crystal & symmetry & case & method & remark & result \\
\hline
gaseous GeMe3I & - & name: iodotrimethylgermane & ωB97M-V//ωB97X-D3(BJ) & - & I 5p share of the extra electron's orbital in the fragmented anion 90 %; Ge 4p share of the extra electron's orbital in the fragmented anion 6 %; root-mean-square radius of the extra electron's orbital in the fragmented anion 1.9 Å \\
pristine ruthenium (0001) substrate & - & surface Ru atom (bonded to 9 Ru, and to C of the adsorbate; level with the adsorbate-free surface's top heavy atom; one of 3 alike) beside the adsorbed product of the step Pt(MeCp)Me3 → C9H15Pt* + H* (Pt(MeCp)Me3 dissociates at a C-H bond of the ring's methyl), coverage 0.99 per nm² & r²SCAN+rVV10 & the product may have lower forms & shortest bond length Ru-Ru 2.56 Å; longest bond length Ru-Ru 2.76 Å; bond length Ru-C (to the adsorbate) 2.24 Å \\
Al2O3-on-Al0.25Ga0.75N heterostructure with (0001) substrate orientation & - & Al atom (bonded to 3 N at 1.88 to 1.91 Å; 1.9 Å from the defect's centre; 6.0 Å into the Al0.25Ga0.75N from the interface at the Ga face (0001) of Al0.25Ga0.75N) at an N vacancy (charge 0; spin moment 1 μB; 6.1 Å into the Al0.25Ga0.75N from the interface at the N face (000-1) of Al0.25Ga0.75N) in a stack & PBEsol ΔSCF on HSE06 geometries & atoms' shifts narrowly missed their lab check; one small model of the interface; the glass has partly ordered; the frozen core made Al's shifts 12% off in test molecules & initial-state part of the Al 2p shift (relative to the mean line inside the Al0.25Ga0.75N without the defect) 0.66 eV \\
gas-phase addition reaction of WO2Cl2 with BCl3 giving WO(BCl2O)Cl3 & - & - & CCSD(T)//ωB97X-D3(BJ) & not checked against measurements & reaction enthalpy at 298 K -76.8 kJ/mol \\
reaction NbCp(CO)2* → Nb(CO)2* + (Cp)* on Si-terminated NbSi2(10-12) & - & - & rev-vdW-DF2 & this method missed its lab check; a much lower path may exist; DFT didn't follow the whole path & activation barrier from the adsorbed reactant 2.24 eV \\
amorphous In-Ga-Zn-O (In:Ga:Zn = 5:1:6) & - & 9 non-hydroxyl O atoms (those within 4 Å of the defect) at interstitial H (charge +1; as a hydroxyl; nearest metals In at 2.6 Å, In at 2.6 Å, In at 2.7 Å, In at 2.8 Å and Zn at 3.5 Å) & r2SCAN & not checked against measurements; a learned potential made the glass; includes a lasting rearrangement of the glass; without the cell's charged background, about 0.2 eV higher per unit of positive charge & mean initial-state O 1s binding-energy shift (relative to the same atoms without the defect) 0.00 eV \\
the gas-phase dissociative ionization e⁻ + GeMeCl → GeMe + Cl⁺ + 2 e⁻ & - & - & B2GP-PLYP-D3(BJ)//ωB97X-D3(BJ) & not checked against measurements & thermochemical threshold energy at 0 K 17.02 eV \\
Co & No. 194 & cleavage fracture along a (0001) sheet of H_i defects, 6.37 H per nm² or 1 per 3 primitive cells of the plane, neutral cell, cut between atomic planes 1.98 Å apart & PBEsol & - & rigid separation energy (at a rigid opening of 2.2 Å) 4.256 J/m²; rigid separation energy (rigidly separated, far apart) 4.502 J/m² \\
wurtzite Al0.83Sc0.17N with Ga on 16.7% of the cation sites & - & stress-free, one quasi-random Al32Sc8Ga8N48 cell & r²SCAN+rVV10 & - & longitudinal sound speed along c at open circuit 9.30 km/s \\
TaSi2 & No. 180 & vacancy-mediated Ni diffusion, on Ta's site, paired with a vacancy of Ta & r2SCAN & - & Bader charge of Ni (in the lowest state) -0.21 e; magnetic moment of Ni (in the lowest state) 0.0 μB; relaxation volume (in the lowest state) -7.4 Å³; shortest Ni-Si distance (in the lowest state) 2.39 Å; shortest Ni-Ta distance (in the lowest state) 2.91 Å \\
the aqueous cleavage of the Si-N bond of Si(OH)3-N(SiH3)2 (a cluster model of silicon nitride) by OH⁻ with N(CH3)4⁺ & - & 3 further explicit waters, etchant at 1 mol/L, its parts already together, associative path & LC-ωPBE-D3(BJ)/SMD//B3LYP-D4 & this method missed its lab check & Gibbs energy of the reactant complex relative to the separated reactants (25 °C) -16.9 kJ/mol; Gibbs energy of the first transition state relative to the separated reactants (Si-O forms, 25 °C) 41.6 kJ/mol; Gibbs energy of the intermediate relative to the separated reactants (adduct, 25 °C) 4.4 kJ/mol; Gibbs energy of the second transition state relative to the separated reactants (Si-N breaks and H transfer, 25 °C) 50.8 kJ/mol; Gibbs energy of the product complex relative to the separated reactants (25 °C) -42.6 kJ/mol \\
gaseous CF2ClCF2Cl & - & name: 1,2-dichlorotetrafluoroethane & PBE0-D3(BJ)//ωB97X-D3(BJ) & not checked against measurements & adiabatic electron affinity (the anion is much stretched) 0.85 eV; anion vertical detachment energy (the anion is much stretched) 3.12 eV \\
ZnO & - & H interstitial, charge +1, C3v symmetry, local vibrational mode: the highest of 3, mainly a stretch of O-H & RPBE at r²SCAN's lattice & - & harmonic wavenumber 3627 cm-1 \\
Eu-substituted m-phase Hf0.5Zr0.5O2 (P21/c) with a Eu cation fraction of 6.25% and a compensating O-vacancy fraction of 1.56% & - & stress-free, one quasi-random Hf15Zr15Eu2O63 cell & LDA & not checked against measurements & shortest edge of the pseudocubic cell 5.095 Å; middle edge of the pseudocubic cell 5.181 Å; longest edge of the pseudocubic cell 5.248 Å \\
Cu single atom on defective free-standing 1H-WSe2 monolayer with one missing W atom & - & where it lands from above, in a periodic sheet of 80 atoms & HSE06+rVV10 on r²SCAN+rVV10 geometries & - & highest filled level relative to the vacuum (on the atom's side) -5.28 eV; lowest empty level relative to the vacuum (on the atom's side) -4.58 eV \\
gas-phase reaction GeH2Cl2 → GeH2Cl + Cl & - & - & PBE0-D3(BJ) & - & Ge-Cl distance to the leaving ligand in the reactant 2.137 Å; total Wiberg-Mayer bond order to the leaving ligand 0.90; relaxed force constant of the bond that breaks 257 N/m; Bader charge on the leaving ligand in the reactant -0.56 e; electronic dissociation energy to unrelaxed fragments 404 kJ/mol \\